Calculated properties

| compound | space group | system | method | remark | result |
|---|---|---|---|---|---|
| Ga2O3 in the amorphous phase | - | Ga atom (with a share of the trapped electrons; neighbours O at 1.90, 1.94 and 1.99 Å; nearest metal Ga at 2.46 Å; 1.87 Å from the defect) at an O vacancy (charge 0; the missing O was bonded to 3 Ga; nearest metals Ga at 1.7 Å, Ga at 1.9 Å, Ga at 3.1 Å, Ga at 3.2 Å and Ga at 3.7 Å) | LAK ΔSCF on r2SCAN geometries | not checked against measurements; a learned potential made the glass; includes a lasting rearrangement of the glass | Ga 2p core-level shift (CLS) from the mean Ga binding energy in the pristine film -0.44 eV |
| dissociation of an isolated GaCl2(OH2) molecule into GaCl(OH2) and Cl⁻ upon capture of a free electron | - | - | PBE0-D3(BJ)//ωB97X-D3(BJ) | not checked against measurements | thermodynamic threshold (T = 0 K) -1.14 eV |
| the gas-phase ion-pair formation e⁻ + InFI → InF⁺ + I⁻ + e⁻ | - | - | CCSD(T)//ωB97X-D3(BJ) | not checked against measurements | thermodynamic threshold (T = 0 K) 7.76 eV |
| aluminum and tantalum co-doped ZrO2, antipolar orthorhombic phase (Pbca), at 12.5% and 12.5% of cation sites, respectively | - | stress-free, one quasi-random Zr24Al4Ta4O64 cell | LDA | not checked against measurements | total energy relative to the ferroelectric orthorhombic phase (Pca21) 13.7 meV per formula unit |
| AlAs (aluminium arsenide) | - | B_i defect, charge +1, no free-carrier scattering, 1e20 defects/cm³ | HSE06 (partly with r2SCAN force constants) + T-matrix and Boltzmann transport | the same calculation in r2SCAN missed its lab check on dopants that give free carriers; the defect's scattering is probably a little low; from a small supercell, whose images affect the defect strongly | lattice thermal conductivity suppression (1 − κL/κL,0) at 300 K 68 %; 1/κ_defective − 1/κ_pristine at 300 K 21 m K/kW |
| O2* → 2 O* on acac-precovered Ir(111) (1.9 acac/nm²) | - | 1.61 nm² cell, acac: acetylacetonate | rev-vdW-DF2 | this method missed its lab check on clean surfaces' barriers; the barrier may be too high, as the path starts above the reactants' lowest state | reverse barrier height, Eb,rev, from products at infinite separation on the surface 2.44 eV |
| ZnO (zinc monoxide) | P6_3mc, hexagonal | Cd substituting for Zn at the I1 intrinsic stacking fault on (0001), charge 0 | r²SCAN | not checked against measurements | E_seg at the site nearest the fault plane, negative for binding -0.020 eV; change in fault energy per 1% of sites, estimated for a dilute random solid solution 0.3 mJ/m² |
| InP (indium monophosphide) | - | C_In defect, charge +1, no free-carrier scattering, 1e20 defects/cm³ | PBEsol (partly with r2SCAN force constants) + T-matrix and Boltzmann transport | the same calculation in r2SCAN missed its lab check on dopants that give free carriers; the defect's scattering is probably a little low | κ_lat at 300 K with the defect modeled as a pure force-constant perturbation 24.1 W/mK |
| hcp Ru(0001) / 1 atomic plane of rock-salt TiN(001) / hcp Ru(0001) junction | - | listed from the bottom up, matched at 16:11:16 surface cells, strained by up to 2.1%, each crystal's close-packed rows turned from the last one's by 4° then 4° | r²SCAN | an idealized interface; a layer is distorted or partly rebuilt; a lower structure may exist | Bader charge per area on the lower Ru (positive = electron loss) -0.6 e/nm²; electrons lost per unit area by the TiN (Bader analysis, negative if gained) 1.8 e/nm²; net sheet charge density of the upper Ru (Bader partitioning) -1.2 e/nm² |
| InGaZnO4 in the amorphous phase | - | In atom (bonded to 5 O; to 6 O without the defect; 2.15 Å from the defect) at an O vacancy (charge +2; the missing O was bonded to 3 In and 1 Ga; nearest metals In at 2.2 Å, Ga at 2.4 Å, In at 2.4 Å, In at 2.6 Å and Ga at 3.4 Å) | r²SCAN | not checked against measurements; a learned potential made the glass; without the cell's charged background, about 0.2 eV higher per unit of positive charge; with the core hole its sign may differ | In 1s binding energy shift in the initial-state approximation, relative to the In mean in the pristine film 0.27 eV; initial-state In 1s core-level binding energy shift relative to the same atom in the defect-free structure 0.39 eV |
| gaseous AlMe3(CO)⁻ | - | doublet, anion of: carbonyltrimethylaluminium | ωB97X-D3(BJ) | - | vibrational zero-point energy 3.042 eV |
| silylation channel of the gas-phase AlF3 + Si2H6 reaction leading to Al(SiH3)F2 + SiH3F | - | - | PBE0-D3(BJ)//ωB97X-D3(BJ) | not checked against measurements | ΔH_rxn at 298 K 36.8 kJ mol⁻¹ |